r2SCAN ΔSCF gives a Zn atom (with a share of the trapped electrons; neighbours O at 1.95, 2.02 and 2.02 Å; nearest metal In at 2.55 Å; 4.16 Å from the defect) at interstitial H (charge -1; as a hydroxyl; nearest metals Zn at 2.4 Å, Zn at 2.4 Å, Zn at 2.7 Å, Zn at 2.7 Å and Zn at 3.0 Å) in amorphous In-Zn oxide (In:Zn = 1:5) (remark: not checked against measurements; a learned potential made the glass; it may ionize in a larger cell; metals trap two of the electrons, and in HSE06 such forms are almost never as stable as charge +1; includes a lasting rearrangement of the glass; without the cell's charged background, about 0.2 eV higher per unit of positive charge) a core-level Zn 2p binding-energy shift (relative to its element's mean in the defect-free film) of -0.14 eV.